When AgSbSe₂S (space group Cmc2₁, #36) is calculated with r2SCAN+D4+SOC (remark: doubtful: it includes the strain energy of another functional's geometry), the ΔE_mix vs. Cmcm AgSbSe₃ and Cmcm AgSbS₃ is 11.72 meV per atom.